Computed values

crystal, symmetry, case, method, remark, result
Mo₅Si₃, I4/mcm, point defect Va(Si), r2SCAN, not checked against measurements; a lower path may exist, migration volume in the basal plane 11.5 Å3; Vineyard attempt frequency in the basal plane 20 THz; magnitude of the imaginary frequency at the saddle point for basal-plane migration 6.5 THz
Ru₂Al₃, I4/mmm, Ru on Al's site paired with one Al vacancy, r2SCAN, not checked against measurements; its lowest form is Ru vacancy plus 2 × Ru on Al's site; a lower path may exist; uses lower magnetic states in which it wasn't relaxed, "pressure derivative of the migration enthalpy, ∂Hm/∂p, for hops along c 6.2 Å3; Vineyard attempt frequency along c 340 THz; magnitude of the imaginary frequency at the saddle point along c 5.1 THz"
AuAl, P21/m, "Au vacancy, cell with β = 92°", r2SCAN, not checked against measurements; a lower path may exist; the path runs obliquely to this direction, "migration volume across (100) 5.1 Å3; Vineyard prefactor ν₀ for jumps across (100) 16 THz; modulus of the imaginary mode frequency at the saddle, across (100) 1.6 THz"
CaSi, Cmcm, point defect Siᵢ, r2SCAN, not checked against measurements; a lower path may exist; uses lower magnetic states in which it wasn't relaxed, "pressure derivative of the migration enthalpy, ∂Hm/∂p, for hops along c -5.1 Å3; Vineyard attempt frequency along c 4.0 THz; magnitude of the imaginary frequency at the saddle point along c 2.6 THz"
Re₂Al, I4/mmm, Al on Re's site paired with one Re vacancy, r2SCAN, not checked against measurements; uses lower magnetic states in which it wasn't relaxed, migration volume in the basal plane 3.1 Å3; Vineyard attempt frequency in the basal plane 39 THz; magnitude of the imaginary frequency at the saddle point for basal-plane migration 1.9 THz
Al8Mo3, C2/m, "Al on Mo's site paired with one Mo vacancy, cell with β = 101°", r2SCAN, not checked against measurements; a lower path may exist; uses lower magnetic states in which it wasn't relaxed, "ΔVm (b axis) 3.6 Å3; ν0 (Vineyard), b-axis hop 660 THz; magnitude of the imaginary frequency at the saddle point along b 2.8 THz"
RhSi, Pnma, point defect Va(Rh), r2SCAN, not checked against measurements; a lower path may exist, migration volume ΔVm (∥ a) 3.8 Å3; attempt frequency for hops along the a axis (Vineyard theory) 49 THz; magnitude of the imaginary frequency at the saddle point for migration along a 3.2 THz
Ta₂Si, I4/mcm, Ta on Si's site paired with one Si vacancy, r2SCAN, not checked against measurements; a lower path may exist, migration volume in the basal plane 12.9 Å3; Vineyard attempt frequency in the basal plane 60 THz; magnitude of the imaginary frequency at the saddle point for basal-plane migration 2.8 THz
Al₃Zr, I4/mmm, "Al-Zr divacancy, Al3Zr-type structure", r2SCAN, not checked against measurements; a lower path may exist, "pressure derivative of the migration enthalpy, ∂Hm/∂p, for hops along c 2.2 Å3; Vineyard attempt frequency along c 270 THz; magnitude of the imaginary frequency at the saddle point along c 2.3 THz"
Al₂Ti, Cmmm, "point defect Alᵢ, with lattice parameters ordered a < b", r2SCAN, not checked against measurements, "pressure derivative of the migration enthalpy, ∂Hm/∂p, for hops along c 0.2 Å3; Vineyard attempt frequency along c 1.9 THz; magnitude of the imaginary frequency at the saddle point along c 0.7 THz"
Al₃Hf, I4/mmm, "point defect Va(Hf), D0_22 structure", r2SCAN, not checked against measurements, migration volume in the basal plane 0.3 Å3; Vineyard attempt frequency in the basal plane 68 THz; magnitude of the imaginary frequency at the saddle point for basal-plane migration 2.1 THz
Pt₂Al₃, P3̄m1, point defect Va(Pt), r2SCAN, not checked against measurements; a lower path may exist, "pressure derivative of the migration enthalpy, ∂Hm/∂p, for hops along c 9.2 Å3; Vineyard attempt frequency along c 2.7 THz; magnitude of the imaginary frequency at the saddle point along c 3.1 THz"
IrSi, Pnma, point defect Va(Ir), r2SCAN, "not checked against measurements; the perfect crystal would probably distort at 0 K; a lower path may exist; the crystal distorts easily, so it may depend on the cell", "pressure derivative of the migration enthalpy, ∂Hm/∂p, for hops along c 5.0 Å3; magnitude of the imaginary frequency at the saddle point along c 2.0 THz"
ZrSi, Cmcm, Si on Zr's site paired with one Zr vacancy, r2SCAN, not checked against measurements; a lower path may exist, "pressure derivative of the migration enthalpy, ∂Hm/∂p, for hops along c 2.6 Å3; Vineyard attempt frequency along c 18 THz; magnitude of the imaginary frequency at the saddle point along c 3.2 THz"
Ni₅Al₃, Cmmm, "point defect Va(Ni), with lattice parameters ordered a < b", r2SCAN, not checked against measurements, migration volume ΔVm (∥ a) 2.2 Å3; attempt frequency for hops along the a axis (Vineyard theory) 12 THz; magnitude of the imaginary frequency at the saddle point for migration along a 4.0 THz
LuSi, Cmcm, Si on Lu's site paired with one Lu vacancy, r2SCAN, not checked against measurements; its lowest form is 2 × Lu vacancy plus Si interstitial; a lower path may exist, migration volume ΔVm (∥ a) 4.0 Å3; attempt frequency for hops along the a axis (Vineyard theory) 28 THz; magnitude of the imaginary frequency at the saddle point for migration along a 1.5 THz
Ni2Si, Pnma, interstitial Si, r2SCAN, not checked against measurements; its lowest form is Si on Ni's site plus Ni interstitial, "pressure derivative of the migration enthalpy, ∂Hm/∂p, for hops along c 1.1 Å3; Vineyard attempt frequency along c 42 THz; magnitude of the imaginary frequency at the saddle point along c 2.0 THz"
RuAl, Pm3̄m, Ru-Al divacancy, r2SCAN, not checked against measurements; its lowest form is 2 × Ru vacancy plus Ru on Al's site; a lower path may exist; uses lower magnetic states in which it wasn't relaxed, activation volume for migration -6.3 Å3; imaginary mode frequency at the transition state (absolute value) 1.8 THz
Al3Ir, P63/mmc, Al-Ir divacancy, r2SCAN, "not checked against measurements; a lower path may exist; may not be converged with the cell's size; the crystal distorts easily, so it may depend on the cell", "pressure derivative of the migration enthalpy, ∂Hm/∂p, for hops along c 2.9 Å3; Vineyard attempt frequency along c 930 THz; magnitude of the imaginary frequency at the saddle point along c 2.2 THz"
ZrAl, Cmcm, interstitial Zr, r2SCAN, not checked against measurements; its lowest form is Zr on Al's site plus Al interstitial, migration volume ΔVm (∥ a) -0.9 Å3; attempt frequency for hops along the a axis (Vineyard theory) 15 THz; magnitude of the imaginary frequency at the saddle point for migration along a 1.8 THz
Al₃Sc, Pm3̄m, point defect Alᵢ, r2SCAN, not checked against measurements; no saddle was resolved above the path's highest minimum; the saddle point is unconfirmed, activation volume for migration 0.0 Å3; Vineyard attempt frequency 0.42 THz; imaginary mode frequency at the transition state (absolute value) 0.4 THz